compound	case	method	remark	molybdenum–hydrogen bond length [Å]	shortest Mo-Mo bond distance [Å]	largest bonded Mo–Mo distance [Å]	r(Mo_surf–C_ads) [Å]	r(Mo_surf–Ru_ads) [Å]
clean (110) surface of molybdenum	surface Mo atom (bonded to H and 10 Mo, and to C and Ru of the adsorbate; 0.1 Å above the adsorbate-free surface's top heavy atom) beside intact adsorbed (2,4-dimethylpentadienyl)(ethylcyclopentadienyl)ruthenium, coverage 0.89 per nm²	r2SCAN+rVV10	partly dissociated, with a bond stretched by over 18%	2.07	2.67	3.18	2.41	2.99